Calculated properties

Ge<sub>2</sub>STe (Pm), +2% biaxial strain parallel to (001) by PBEsol -> longest distance from Ge to its first shell of neighbours 2.548 Å, strain normal to the (001) plane -0.116 %
TaVSe5 (I4mm), at 2 GPa by rev-vdW-DF2 -> density of states within about 0.2 eV of the Fermi level 0.659 states/eV per atom
GaAlNAs (P3m1) by PBEsol (remark: doubtful: differences from other cells or methods may come from unequal k-meshes, smearings or other settings; without LO-TO splitting) -> top optical phonon 531 cm-1
MgO (P42/mnm), on the lattice of ZnO by PET-OMat-S (machine-learned potential) -> lowest optical phonon at the zone centre (negative if imaginary) 106.7 cm⁻¹